First-principles data

[DD-PBE0 on HSE06 geometries] monoclinic HfO₂ (space group #14), Tc substituting for Hf, charge -2, spin 1/2, about C1 symmetry, nucleus: Tc with 6 O at 2.07 to 2.33 Å, part of the defect and with the most spin: net spin on the atom (in its Voronoi cell) = 0.875 electrons
[DD-PBE0 on HSE06 geometries] 4H-SiC (space group P6₃mc), (N_C + Ti_Si) complex, 4H polytype, charge 0, spin 1/2, on the hexagonal site of C and the quasi-cubic site of Si, about Cs symmetry, nucleus: Si with 4 C at 1.85 to 1.91 Å, 3.22 Å from the atom with the most spin, mean of 2 alike: net spin on the atom (in its Voronoi cell) = 0.007 electrons